DFT results

We ran r²SCAN on ordered SrS0.25Se0.75 (space group R-3m) (remark: without LO-TO splitting) and found that its highest Γ-point phonon frequency is 241 cm⁻¹. We ran PET-OMat-S (machine-learned potential) on In3AlN3P (space group P3m1) (remark: without LO-TO splitting) and found that its highest Γ-point phonon frequency is 672 cm⁻¹. When D022 InPd3 (at p = 7.5 GPa) is calculated with PET-OMat-S (machine-learned potential) (remark: without LO-TO splitting), the highest Γ-point phonon frequency is 215 cm⁻¹. When K2ZnSnSeTe3 (space group Cm) is calculated with MACE-MPA-0 (machine-learned potential) (remark: without LO-TO splitting), the highest Γ-point phonon frequency is 186 cm⁻¹.